## Rb2MnI6 in I4/m, #87
r²SCAN+rVV10 results
E_f: -1.02 eV per atom

## LiMo2S4F in R-3m, #166
r²SCAN+rVV10 results
E_f: -1.51 eV per atom

## Fe2NiB in Pnma, #62
r2SCAN results
E_f: -0.15 eV per atom

## Mg2Ni3Bi in P-3m1, #164
r2SCAN results
E_f: -0.01 eV per atom

## La2NBr3 in Ibam, #72
r²SCAN+rVV10 results
E_f: -2.23 eV per atom

## MgVSiO4 in Imma, #74
r2SCAN results
E_f: -2.82 eV per atom

## Na2AuSb in Cmcm, #63
PBE results
E_f: -0.47 eV per atom

## BaEr6Ir2Po2 in Imm2, #44
r2SCAN results
E_f: -0.90 eV per atom